| Formula | Symmetry | System | Method | Volume per atom [Å^3/atom] |
|---|---|---|---|---|
| trigonal CuAu<sub>2</sub>Pd | #156 | P = 8 GPa | DFT (PBE) | 15.3 |
| rhombohedral Sn<sub>3</sub>Si<sub>4</sub>Ge<sub>7</sub> | #160 | R3m ordering, 29% unlike pairs | AM05 | 24.8 |
| trigonal Pb<sub>4</sub>C<sub>3</sub>Ge | #156 | - | DFT-LDA | 19.7 |
| HfTi3N4 | Cmmm | +3% biaxial strain in the (100) plane | PET-OMat-S (machine-learned potential) | 10.6 |